DFT results

[r2SCAN+rVV10] tetragonal Sr4O2TeSe (No. 99): net spin moment = 0.00 Bohr magnetons per atom
[r2SCAN+rVV10] monoclinic Cu2TcO3 (No. 12): net spin moment = 0.00 Bohr magnetons per atom
[PBE] rhombohedral KAlSbCl7 (No. 146): net spin moment = 0.00 Bohr magnetons per atom
[r²SCAN] monoclinic LiGa2O3(OH) (No. 6): net spin moment = 0.00 Bohr magnetons per atom